Calculated properties

| formula | space group | functional | result |
|---|---|---|---|
| rhombohedral LaGdCl6 (lanthanum gadolinium chloride) | R3 | DFT-r2SCAN | density 2.98 g/cm³; energy above competing phases 76 meV/atom; cohesive energy 4.59 eV/atom |
| Hf2TiGeO8 | I-4 | DFT-HSE06 | calculated least direct gap 5.31 eV |
| tetragonal Pb2ZrTiO6 (lead zirconium titanium oxide) | P4mm | DFT-HSE06 | calculated least direct gap 3.94 eV |
| (001)-oriented monoclinic C3Bi2Se2 surface | C2/m | DFT-r2SCAN | surface energy 0.04 J/m2 |
| monoclinic Sb8Te | C2/m | r2SCAN+rVV10 | density 6.50 g/cm³; energy above competing phases 22 meV/atom; cohesive energy 2.77 eV/atom; states at Fermi level 0.09 per eV per atom |
| orthorhombic Tl2LaCl5 (thallium lanthanum chloride) | Pnma | r2SCAN+rVV10 | magnetic moment 0.00 μB/atom |
| MgHg4SeS4 | I-4 | DFT-r2SCAN | electronic permittivity by r2SCAN 8.21 |
| tetragonal Ba3VO5 (barium vanadium oxide) | P4/mmm | a learned potential, on slabs that it relaxed and DFT didn't | mean surface energy of the equilibrium shape, from slabs that a learned potential relaxed and DFT didn't 0.71 J/m²; share of the equilibrium shape on its main form of face, from slabs that a learned potential relaxed and DFT didn't 40 %; flatness of the equilibrium shape, from slabs that a learned potential relaxed and DFT didn't 1.35; elongation of the equilibrium shape, from slabs that a learned potential relaxed and DFT didn't 1; sphericity of the equilibrium shape, from slabs that a learned potential relaxed and DFT didn't 0.87 |